First-principles data

monoclinic Ga2O3, In-Mg pair (In(Ga)–Mg(Ga)), charge 0, spin 1/2, on the Ga site with 6 O at a mean 2.00 Å and the Ga site with 6 O at a mean 2.00 Å, about C1 symmetry, nucleus: O with 2 Ga at 1.91 to 2.09 Å and 1 Mg at 2.13 Å, with the most spin by HSE06 -> principal component of A(¹⁷O) with the smallest absolute value 75.4 MHz, ¹⁷O A-tensor eigenvalue of intermediate magnitude 77.8 MHz, largest-magnitude principal value of the ¹⁷O hyperfine tensor -310 MHz, core contribution to the ¹⁷O Fermi contact term 110 MHz
near-interface V_C for SiO2 on polar-face 4H-SiC (model 3), 6.4 Å into the 4H-SiC from interface 1, the Si face, (0001), of 4H-SiC against SiO2, at a site bonded to 4 Si, Fermi level at the VBM of 4H-SiC, against graphite by HISS (remark: one site in one model; not checked against measurements) -> ΔEf, charge state +2 1.35 eV, ΔEf, charge state +1 3.21 eV, ΔEf, charge state 0 5.18 eV, ΔEf, charge state -1 8.30 eV, ΔEf, charge state -2 11.60 eV
cubic InAl3As4 (#215), Ti at an interstitial site (Ti(i)), alloy with ordered site occupancies by r2SCAN with HSE06 band edges (remark: a lower state may be missing; such peaks were too low in GaN) -> luminescence peak if a centre of charge +2 captures an electron radiatively 1.34 eV
Al (Fm-3m), randomly placed Pd atoms on Al sites, 12.0 per 100 lattice sites, atoms at rest, averaged over directions by r2SCAN + Kubo-Greenwood on PBEsol geometries -> residual (zero-temperature) resistivity 27.2 μΩ-cm, residual resistivity per unit defect concentration 2.3 μΩ cm per % of sites
second transition state in the aqueous cleavage of the Si-O bond of SiF3-OH by water (helped by H3PO4), 3 further explicit waters, etchant at 1 mol/L, associative path; at this point: 2 H transfers by B3LYP-D4/C-PCM -> Si–O_LG distance (LG: leaving group) 1.666 Å, abs(ν_imag) 578 1/cm
Ta2C (P-3m1), Na migration by the interstitial mechanism by r2SCAN (remark: not checked against measurements) -> Em in the (001) plane 1.86 eV, upper limit on the migration energy for diffusion in all three dimensions 4.54 eV, formation energy of the highest transition state for Na migration, referenced to bulk Na 10.38 eV
tetragonal HfSiO4 (#141), Fe atom occupying a Hf lattice site (Fe(Hf)), charge 0, spin 3, about C1 symmetry, nucleus: O with 1 Si at 1.64 Å, 1 Fe at 2.11 Å and 1 Hf at 2.24 Å, 2.11 Å from the atom with the most spin by HSE06 (remark: the ground state is unsure) -> isotropic hyperfine parameter a for ¹⁷O -11.4 MHz, ¹⁷O dipolar hyperfine coupling T (A∥ = a_iso + 2T) -1.36 MHz, ¹⁷O quadrupolar coupling constant CQ 4.07 MHz, electric field gradient asymmetry parameter 0.67, atomic spin population (Voronoi partitioning) 0.090 electrons, spin-up minus spin-down s occupation in the atom's PAW sphere 0.008 electrons
hexagonal ZnS (#186), wurtzite-type, sheared along [1-100] on (0001) with the remaining stresses relaxed to zero by r2SCAN -> frequency of the softest non-translational phonon mode in a small supercell under 28% shear strain (negative values denote imaginary modes) 0.69 THz
a-SnO2 with interstitial H, charge: -1, H–Sn bond: 1.69 Å, nearest O to H: 2.15 Å by r2SCAN (remark: a learned potential made the glass; this method's wavenumbers just missed their lab check) -> harmonic ν_max of H 1968 1/cm, QB(H) -0.28 e
amorphous oxide with a metal composition of In:Ga:Zn = 1:3:2, O atom (bonded to 2 Ga and 1 Zn; 2.93 Å from the defect) at an O vacancy holding one H (charge -1; as H on metal; the missing O was bonded to 2 Ga and 1 Zn; nearest metals Ga at 1.5 Å, Ga at 1.6 Å, Zn at 2.0 Å, Ga at 3.5 Å and Zn at 3.5 Å) by r2SCAN (remark: not checked against measurements; a learned potential made the glass; metals trap two of the electrons, and in HSE06 such forms are almost never as stable as charge +1; without the cell's charged background, about 0.2 eV higher per unit of positive charge; with the core hole its sign may differ) -> O 1s XPS binding energy shift (initial-state approximation) referenced to the mean of all O sites in the defect-free film -0.26 eV, initial-state O 1s core-level binding energy shift relative to the same atom in the defect-free structure -0.01 eV
a-InZnO (In:Zn = 5:1), O atom (bonded to 2 In and 2 Zn; 3.16 Å from the defect) at an O vacancy with one H 3.7 Å away (charge -1; as H on metal; the missing O was bonded to 3 In; the metals nearest to the vacant site are In at 1.9 Å, In at 2.0 Å, In at 2.4 Å, In at 2.7 Å and Zn at 4.0 Å) by r2SCAN (remark: such values missed their lab check; a learned potential made the glass; the structure isn't a minimum in HSE06; it may ionize in a larger cell; metals trap two of the electrons, and in HSE06 such forms are almost never as stable as charge +1) -> oxygen-17 quadrupolar coupling C_Q -2.42 MHz, quadrupolar asymmetry parameter ηQ 0.13
ZnEt2 adsorbed on GaAs(100)-(2×2), ending in As-S pairs, coverage 0.78 per nm², reacted: split into ZnC2H5 (on As and S) and C2H5 (on As), 1 Zn-C bond opened by HSE06-D3//r2SCAN+rVV10 (remark: not checked against measurements; other products may be lower) -> reactive adsorption energy E_ads vs. gas-phase adsorbate (more negative = stronger binding) -2.60 eV